Compound, Case, Method, Remark, 1σ scatter in ΔEB(Ga 2p) over 14 sites where the atom is Ga [eV]
amorphous InGaZnO4 of low density (5.53 g/cm³), nearest metal to an H on metal at an O vacancy holding one H (charge -1; with two electrons trapped on metals), LAK ΔSCF on r²SCAN geometries, not checked against measurements; a learned potential made the glass; some sites may ionize in a larger cell; some sites aren't minima in HSE06; some sites include a lasting rearrangement of the glass; most sites are probably less stable than at charge +1, 0.36